| crystal | space group | system | method | remark | maximum zone-center phonon frequency (no LO-TO splitting) [cm^-1] |
|---|---|---|---|---|---|
| Hf$_{2}$TiSe$_{3}$Te$_{3}$ | P3m1 | 0.5 GPa | rVV10 | without LO-TO splitting | 249 |